DFT results

Crystal & Symmetry & Functional & Result & experiment \\
\hline
AuAl & Pm-3m & r2SCAN+D3(BJ) & DOS within ~0.2 eV of EF 0.299 states/eV per atom; average electron speed at the Fermi level 11.73 10⁵ m/s; relative energy vs. the Cmmm polymorph 19.43 meV per atom & - \\
ferroelectric orthorhombic ZrO2 & - & LDA & theoretical energy band gap 3.73 eV & ZrO2 (phase not stated): band gap = 6.0 eV (298 K) \\